Crystal	Space group	Method	Mean electron mass [electron masses]
NbS₂Br₂	C2/m, no. 12	r2SCAN+rVV10	1.30